Calculated properties

PET-OMat-S+D3(BJ) (machine-learned potential) predicts that Na₂CaO₂ in P-3m1 has a Voigt–Reuss–Hill shear modulus of 45.48 GPa, an E_VRH of 112.0 GPa, a C11 of 141.2 GPa, a C12 of 50.89 GPa, a C13 of 39.30 GPa and a C33 of 96.57 GPa.
PET-OMAD-S (machine-learned potential) gives InGa₃NAs₃ in Cm a Voigt–Reuss–Hill shear modulus of 34.11 GPa, an E_VRH of 88.36 GPa, a highest zone-center phonon frequency of the computed cell of 498.1 1/cm, a ΔH_mix relative to Ga₄NAs₃ (Cm) and In₄NAs₃ (Cm) of 49.32 meV per atom, a Hill-averaged Poisson ratio of 0.295 and a Vickers hardness predicted by an empirical model of 5.151 GPa.